Simulation summary

BrMo₃Te₃ (#148); r2SCAN+rVV10 (remark: without scattering by electrons; metallic, and in good metals electrons carry most of the heat; the lattice part leaves out scattering by electrons, so may be too high); lattice thermal conductivity along a at 300 K by the Boltzmann equation in r2SCAN 5.27 W/(m K); lattice thermal conductivity along b at 300 K by the Boltzmann equation in r2SCAN 5.27 W/(m K); lattice thermal conductivity along c at 300 K by the Boltzmann equation in r2SCAN 4.81 W/(m K); mean lattice thermal conductivity with one isotope of each element at 300 K by the Boltzmann equation in r2SCAN 5.16 W/(m K); lattice thermal conductivity in its best direction at 300 K by the Boltzmann equation in r2SCAN 5.27 W/(m K)
ordered HgGe₀.₅Si₀.₅P₂ (#82); r2SCAN meta-GGA; lattice thermal conductivity along a at 300 K by the Boltzmann equation in r2SCAN 2.74 W/(m K); lattice thermal conductivity along b at 300 K by the Boltzmann equation in r2SCAN 2.74 W/(m K); lattice thermal conductivity along c at 300 K by the Boltzmann equation in r2SCAN 2.37 W/(m K); free path beyond which half of the heat is carried at 300 K by the Boltzmann equation in r2SCAN 80.2 nm; mean lattice thermal conductivity with one isotope of each element at 300 K by the Boltzmann equation in r2SCAN 2.67 W/(m K); share of the heat-carrying phonons' scattering that is by four-phonon collisions at 300 K by the Boltzmann equation in r2SCAN 26.5 %
CaAl4O7 (C2/c); r2SCAN meta-GGA; lattice thermal conductivity along a at 300 K by the Boltzmann equation in r2SCAN 8.85 W/(m K); lattice thermal conductivity along b at 300 K by the Boltzmann equation in r2SCAN 7.99 W/(m K); lattice thermal conductivity along c at 300 K by the Boltzmann equation in r2SCAN 11.82 W/(m K); free path beyond which half of the heat is carried at 300 K by the Boltzmann equation in r2SCAN 39.0 nm; mean lattice thermal conductivity with one isotope of each element at 300 K by the Boltzmann equation in r2SCAN 9.72 W/(m K); share of the heat-carrying phonons' scattering that is by four-phonon collisions at 300 K by the Boltzmann equation in r2SCAN 6.5 %
Al2AsP (P-4m2); r2SCAN meta-GGA; lattice thermal conductivity along a at 300 K by the Boltzmann equation in r2SCAN 69.32 W/(m K); lattice thermal conductivity along b at 300 K by the Boltzmann equation in r2SCAN 69.32 W/(m K); lattice thermal conductivity along c at 300 K by the Boltzmann equation in r2SCAN 53.99 W/(m K); free path beyond which half of the heat is carried at 300 K by the Boltzmann equation in r2SCAN 427.4 nm; mean lattice thermal conductivity with one isotope of each element at 300 K by the Boltzmann equation in r2SCAN 64.21 W/(m K); share of the heat-carrying phonons' scattering that is by four-phonon collisions at 300 K by the Boltzmann equation in r2SCAN 7.5 %
AsHgInSe (#160); r2SCAN meta-GGA (remark: without scattering by electrons); lattice thermal conductivity along a at 300 K by the Boltzmann equation in r2SCAN 1.91 W/(m K); lattice thermal conductivity along b at 300 K by the Boltzmann equation in r2SCAN 1.91 W/(m K); lattice thermal conductivity along c at 300 K by the Boltzmann equation in r2SCAN 1.17 W/(m K); mean lattice thermal conductivity with one isotope of each element at 300 K by the Boltzmann equation in r2SCAN 1.67 W/(m K); lattice thermal conductivity in its best direction at 300 K by the Boltzmann equation in r2SCAN 1.91 W/(m K)
Hf2N2S (Immm); r2SCAN+rVV10; lattice thermal conductivity along a at 300 K by the Boltzmann equation in r2SCAN 19.46 W/(m K); lattice thermal conductivity along b at 300 K by the Boltzmann equation in r2SCAN 18.07 W/(m K); lattice thermal conductivity along c at 300 K by the Boltzmann equation in r2SCAN 8.41 W/(m K); free path beyond which half of the heat is carried at 300 K by the Boltzmann equation in r2SCAN 67.3 nm; mean lattice thermal conductivity with one isotope of each element at 300 K by the Boltzmann equation in r2SCAN 15.41 W/(m K); share of the heat-carrying phonons' scattering that is by four-phonon collisions at 300 K by the Boltzmann equation in r2SCAN 11.7 %
SrV2O5 (Pmmn); r2SCAN meta-GGA (remark: without scattering by spins); lattice thermal conductivity along a at 300 K by the Boltzmann equation in r2SCAN 9.54 W/(m K); lattice thermal conductivity along b at 300 K by the Boltzmann equation in r2SCAN 6.71 W/(m K); lattice thermal conductivity along c at 300 K by the Boltzmann equation in r2SCAN 4.36 W/(m K); mean lattice thermal conductivity with one isotope of each element at 300 K by the Boltzmann equation in r2SCAN 6.89 W/(m K); lattice thermal conductivity in its best direction at 300 K by the Boltzmann equation in r2SCAN 9.54 W/(m K)
ordered ZnSnSb₀.₅P₁.₅ (#5); r2SCAN+rVV10; lattice thermal conductivity along a at 300 K by the Boltzmann equation in r2SCAN 17.92 W/(m K); lattice thermal conductivity along b at 300 K by the Boltzmann equation in r2SCAN 17.60 W/(m K); lattice thermal conductivity along c at 300 K by the Boltzmann equation in r2SCAN 20.07 W/(m K); free path beyond which half of the heat is carried at 300 K by the Boltzmann equation in r2SCAN 231.9 nm; mean lattice thermal conductivity with one isotope of each element at 300 K by the Boltzmann equation in r2SCAN 19.84 W/(m K); share of the heat-carrying phonons' scattering that is by four-phonon collisions at 300 K by the Boltzmann equation in r2SCAN 14.0 %
ordered CuGaTe₁.₅S₀.₅ (#5); r2SCAN+rVV10; lattice thermal conductivity along a at 300 K by the Boltzmann equation in r2SCAN 8.38 W/(m K); lattice thermal conductivity along b at 300 K by the Boltzmann equation in r2SCAN 8.08 W/(m K); lattice thermal conductivity along c at 300 K by the Boltzmann equation in r2SCAN 7.91 W/(m K); free path beyond which half of the heat is carried at 300 K by the Boltzmann equation in r2SCAN 121.5 nm; mean lattice thermal conductivity with one isotope of each element at 300 K by the Boltzmann equation in r2SCAN 8.26 W/(m K); share of the heat-carrying phonons' scattering that is by four-phonon collisions at 300 K by the Boltzmann equation in r2SCAN 13.8 %
ilmenite-type LiNbO3 (R-3); r2SCAN meta-GGA; lattice thermal conductivity along a at 300 K by the Boltzmann equation in r2SCAN 3.21 W/(m K); lattice thermal conductivity along b at 300 K by the Boltzmann equation in r2SCAN 3.21 W/(m K); lattice thermal conductivity along c at 300 K by the Boltzmann equation in r2SCAN 2.36 W/(m K); free path beyond which half of the heat is carried at 300 K by the Boltzmann equation in r2SCAN 8.9 nm; mean lattice thermal conductivity with one isotope of each element at 300 K by the Boltzmann equation in r2SCAN 2.93 W/(m K); share of the heat-carrying phonons' scattering that is by four-phonon collisions at 300 K by the Boltzmann equation in r2SCAN 16.1 % [experiment: LiNbO3 (R3c): thermal conductivity = 4.5 W/(m K) (single crystal, in the basal plane, 300 K), thermal conductivity = 4.4 W/(m K) (single crystal, along c, 300 K)]
CaIn₂P₂ (#194); r2SCAN meta-GGA; lattice thermal conductivity along a at 300 K by the Boltzmann equation in r2SCAN 6.31 W/(m K); lattice thermal conductivity along b at 300 K by the Boltzmann equation in r2SCAN 6.31 W/(m K); lattice thermal conductivity along c at 300 K by the Boltzmann equation in r2SCAN 5.43 W/(m K); free path beyond which half of the heat is carried at 300 K by the Boltzmann equation in r2SCAN 77.4 nm; mean lattice thermal conductivity with one isotope of each element at 300 K by the Boltzmann equation in r2SCAN 6.04 W/(m K); share of the heat-carrying phonons' scattering that is by four-phonon collisions at 300 K by the Boltzmann equation in r2SCAN 5.1 %
CdMg₂Se₂Te (#36); r2SCAN+rVV10; lattice thermal conductivity along a at 300 K by the Boltzmann equation in r2SCAN 3.89 W/(m K); lattice thermal conductivity along b at 300 K by the Boltzmann equation in r2SCAN 4.28 W/(m K); lattice thermal conductivity along c at 300 K by the Boltzmann equation in r2SCAN 5.03 W/(m K); free path beyond which half of the heat is carried at 300 K by the Boltzmann equation in r2SCAN 89.6 nm; mean lattice thermal conductivity with one isotope of each element at 300 K by the Boltzmann equation in r2SCAN 4.51 W/(m K); share of the heat-carrying phonons' scattering that is by four-phonon collisions at 300 K by the Boltzmann equation in r2SCAN 15.2 %
Nb₂O₅ (niobia) (#59); r2SCAN meta-GGA; lattice thermal conductivity along a at 300 K by the Boltzmann equation in r2SCAN 10.72 W/(m K); lattice thermal conductivity along b at 300 K by the Boltzmann equation in r2SCAN 5.35 W/(m K); lattice thermal conductivity along c at 300 K by the Boltzmann equation in r2SCAN 9.69 W/(m K); free path beyond which half of the heat is carried at 300 K by the Boltzmann equation in r2SCAN 19.4 nm; mean lattice thermal conductivity with one isotope of each element at 300 K by the Boltzmann equation in r2SCAN 8.60 W/(m K); share of the heat-carrying phonons' scattering that is by four-phonon collisions at 300 K by the Boltzmann equation in r2SCAN 9.6 % [experiment: Nb2O5 (amorphous): thermal conductivity = 1.1 W/(m K) (film, 298 K, after heating to 500 C, picosecond thermoreflectance)]
Nd₂OPb (#129); r2SCAN meta-GGA (remark: without scattering by electrons; metallic, and in good metals electrons carry most of the heat; the lattice part leaves out scattering by electrons, so may be too high); lattice thermal conductivity along a at 300 K by the Boltzmann equation in r2SCAN 10.99 W/(m K); lattice thermal conductivity along b at 300 K by the Boltzmann equation in r2SCAN 10.99 W/(m K); lattice thermal conductivity along c at 300 K by the Boltzmann equation in r2SCAN 4.01 W/(m K); mean lattice thermal conductivity with one isotope of each element at 300 K by the Boltzmann equation in r2SCAN 8.95 W/(m K); lattice thermal conductivity in its best direction at 300 K by the Boltzmann equation in r2SCAN 10.99 W/(m K)
ordered Sc₂Se₀.₅S₂.₅ (#12); r2SCAN meta-GGA; lattice thermal conductivity along a at 300 K by the Boltzmann equation in r2SCAN 4.66 W/(m K); lattice thermal conductivity along b at 300 K by the Boltzmann equation in r2SCAN 8.29 W/(m K); lattice thermal conductivity along c at 300 K by the Boltzmann equation in r2SCAN 2.99 W/(m K); free path beyond which half of the heat is carried at 300 K by the Boltzmann equation in r2SCAN 26.6 nm; mean lattice thermal conductivity with one isotope of each element at 300 K by the Boltzmann equation in r2SCAN 5.27 W/(m K); share of the heat-carrying phonons' scattering that is by four-phonon collisions at 300 K by the Boltzmann equation in r2SCAN 6.0 %
Ag2ZnSiTe4 (I-42m); r2SCAN+rVV10; lattice thermal conductivity along a at 300 K by the Boltzmann equation in r2SCAN 1.40 W/(m K); lattice thermal conductivity along b at 300 K by the Boltzmann equation in r2SCAN 1.40 W/(m K); lattice thermal conductivity along c at 300 K by the Boltzmann equation in r2SCAN 0.92 W/(m K); free path beyond which half of the heat is carried at 300 K by the Boltzmann equation in r2SCAN 14.4 nm; mean lattice thermal conductivity with one isotope of each element at 300 K by the Boltzmann equation in r2SCAN 1.26 W/(m K); share of the heat-carrying phonons' scattering that is by four-phonon collisions at 300 K by the Boltzmann equation in r2SCAN 21.8 %